Computed values

- Si(100)-(2×1):H with one H per dimer atom, reaction SnCl4 → SnCl3* + Cl* (opening one of the surface's Si-Si bonds), supercell area of 1.18 nm²: ωB97M-V//r²SCAN+rVV10 (remark: r2SCAN+rVV10 missed its lab check on barriers; other bonds change too) activation energy from the adsorbed state 1.48 eV, apparent barrier (transition state vs. separated reactants) 0.98 eV
- NH<sub>2</sub>-functionalized α-cristobalite SiO<sub>2</sub>(101) with 4.9 groups/nm², reaction N-H* + AlCl3 → N-AlCl2* + HCl (first ligand exchange), surface supercell of 1.63 nm²: RPBE//r²SCAN+rVV10 (remark: r2SCAN+rVV10 missed its lab check on barriers; a higher saddle may lie on the way; the surface is metastable, as it has a lower form) activation barrier relative to the adsorbed state 1.34 eV, apparent activation energy (TS relative to the separated reactants) -0.11 eV, energy barrier of the reverse surface reaction, from adsorbed products 0.17 eV, overall kinetic barrier for reaction and desorption (largest cumulative climb between any state and a later one) 1.34 eV
- H-passivated Si(001)-2×1, except at the reaction site, with a single subsurface Ge atom just below that site, reaction Si2H6(g) → SiH3* + SiH3* (dissociative adsorption) at the two atoms of one dimer (bare Si and bare Si), surface supercell of 2.36 nm²: RPBE//r²SCAN+rVV10 (remark: r2SCAN+rVV10 missed its lab check on barriers) activation barrier relative to the adsorbed state 0.70 eV, apparent activation energy (TS relative to the separated reactants) 0.85 eV, activation energy for the back reaction 2.73 eV, overall activation energy, largest rise from any state to a later one 0.85 eV